gaseous Mo(CO)4(py), name: tetracarbonyl(pyridine)molybdenum by G0W0@ωB97X-D3(BJ)//ωB97X-D3(BJ) (remark: not checked against measurements) -> binding energy of occupied level 25 (counted from the highest, with levels of like energy grouped) 30.2 eV, binding energy of occupied level 26 (counted from the highest, with levels of like energy grouped) 32.9 eV, binding energy of occupied level 27 (counted from the highest, with levels of like energy grouped) 33.9 eV